## O vacancy with Mg in place of Hf beside it near the interface of amorphous HfO2 on amorphous SiO2, 1.2 angstroms inside the HfO2 (amorphous) from interface 1
TASK results
remark: one site in one model; one charge is only metastable; the glass itself may hold the carrier; a nearby site is lower; a lower state of another sort isn't counted; the same calculation in HSE06 missed its lab check
transition level above valence band of amorphous HfO2 (+1/0): -0.84 eV